Calculated properties

Formula & Symmetry & Theory & Remark & Formation energy [eV per atom] \\
\hline
iron nickel palladium telluride (Fe2NiPdTe8) & C2/m, monoclinic & GAM & doubtful: it includes the strain energy of another functional's geometry & 0.26 \\
Cs-K-Mg-Pb compound CsKMgPb & Ama2, orthorhombic & r2SCAN-L & - & -0.19 \\